Calculated properties

formula; symmetry; functional; atomic volume [Å³/atom]
Al6Pd3Co; P3m1, No. 156; r2SCAN meta-GGA; 15.2
NbTaAg2O6; R3, No. 146; r2SCANh; 12.1